Task: estimate the LDA result for ZrO2:(Al,Ta) in the polar Pca2₁ phase, on 6.25% and 6.25% of cation sites respectively (+2% biaxial strain relative to the polar phase's (001) plane, lowest-energy orientation for this phase, one Zr28Al2Ta2O64 SQS cell) (remark: not checked against measurements).
Answer: energy relative to the monoclinic film 57.3 meV per formula unit